DFT results

## Mg3Al2N4 (C2/c), +2% biaxial strain in the (100) plane
LDA results
conduction-band effective mass: 0.26 m_e

## Sm2YCdZn4 (R-3m)
PET-OMat-S (machine-learned potential) results
bulk modulus K: 58 GPa